1. Al1 Br6 Cr1, 2D slab, lattice fixed to that of CrFeBr6: DFT-PBEsol E_vac − E_CBM 4.65 eV
2. MoO2Br2 (molybdenum dioxydibromide), 2D slab, both in-plane lattice constants changed by +1%: optB88-vdW E_vac − E_CBM 5.77 eV
3. Hf1 S2 Se2 Ti1, 2D slab: DFT-PBE E_vac − E_CBM 5.39 eV
4. S1 Se1 W1, 2D slab: DFT-PBEsol E_vac − E_CBM 3.56 eV
5. CaCl2, sheet, +1.5% uniaxial strain in its plane, at right angles to a shortest lattice vector: DFT (LDA) E_vac − E_CBM 2.66 eV
6. Hf2 S6 Sn1, 2D slab: DFT-PBEsol E_vac − E_CBM 5.50 eV
7. Br1 N1 Zn2, 2D slab, both in-plane lattice constants changed by -2%: DFT-PBE (remark: doubtful) E_vac − E_CBM 3.46 eV
8. Cd1 S1 Se1 Sn1, 2D slab: hybrid DFT (HSE06) (remark: doubtful) E_vac − E_CBM 3.26 eV
9. Hf1 Pt3 Se8, 2D slab, both in-plane lattice constants changed by +0.8%: DFT-PBE E_vac − E_CBM 4.72 eV
10. S3 Se1 Zr2, 2D slab: LAK E_vac − E_CBM 5.17 eV
11. GeSe, sheet: DFT-PBE E_vac − E_CBM 3.39 eV
12. Sn1 Te2 Zn1, 2D slab: DFT (r2SCAN) (remark: doubtful) E_vac − E_CBM 4.70 eV
13. Ga1 In1 S1 Se1, 2D slab, uniaxial strain ε_yy = +4.8%, y in-plane and ⊥ shortest lattice vector: vdW-DF-cx (remark: doubtful) E_vac − E_CBM 5.11 eV
14. Br6 Sn1 Zn1, 2D slab: hybrid DFT (HSE06) E_vac − E_CBM 4.74 eV
15. MoTe2 (molybdenum(IV) telluride), 2D slab: hybrid DFT (HSE06) E_vac − E_CBM 3.67 eV
16. Al2 S1 Se1, 2D slab, lattice fixed to that of Ga2SeS: PBE+D3 E_vac − E_CBM 3.93 eV
17. H2 O2 Zn1, 2D slab: hybrid DFT (HSE06) E_vac − E_CBM 1.15 eV
18. YCl3 (yttrium(III) chloride), 2D slab: DFT-PBEsol E_vac − E_CBM 3.28 eV
19. Mo1 S4 W1, 2D slab: DFT-PBE E_vac − E_CBM 4.01 eV
20. Na1 Sb1 Se1 Te1, 2D slab, uniaxial strain ε_xx = +2.4%, x ∥ shortest lattice vector: r²SCAN+D3(BJ) E_vac − E_CBM 4.49 eV
21. Mo1 Te4 W1, 2D slab, both in-plane lattice constants changed by -0.8%: RPBE E_vac − E_CBM 3.60 eV
22. Sb1 Sc1 Sn1 Te4, 2D slab: hybrid DFT (HSE06) (remark: doubtful) E_vac − E_CBM 3.71 eV
23. S8 Sn2 Ti1 Zr1, 2D slab: HSEsol E_vac − E_CBM 6.24 eV
24. Se1 Te1 Ti1, 2D slab: DFT-PBE E_vac − E_CBM 5.15 eV
25. Ge1 Sb4 Sn1 Te8, 2D slab, both in-plane lattice constants changed by +4%: DFT (LDA) E_vac − E_CBM 4.96 eV
26. S3 Se1 W2, 2D slab: DFT-PBE (remark: doubtful) E_vac − E_CBM 3.32 eV
27. Se1 Te1 W1, 2D slab, both in-plane lattice constants changed by -1.2%: WC E_vac − E_CBM 3.33 eV
28. Bi1 Sb1 Se4 Sn1, 2D slab: DFT-PBE (remark: doubtful) E_vac − E_CBM 4.97 eV
29. Ge2 S1 Se1, 2D slab, both in-plane lattice constants changed by +1.2%: DFT (LDA) (remark: doubtful) E_vac − E_CBM 3.62 eV
30. Cl2 Hf1 P2 Zr1, 2D slab: MS2 (remark: doubtful) E_vac − E_CBM 4.60 eV
31. In2 S1 Se1, 2D slab, both in-plane lattice constants changed by +1.5%: optB88-vdW (remark: doubtful) E_vac − E_CBM 4.84 eV
32. Bi1 In1 Sb2 Te6, 2D slab: DFT (LDA) (remark: doubtful) E_vac − E_CBM 4.85 eV